DFT results

r2SCAN+rVV10 predicts that tetragonal Au2Se (P4/nmm) has an average atomic basin volume of gold from Bader analysis of 23.8 Å3 and an average atomic basin volume of selenium from Bader analysis of 24.3 Å3.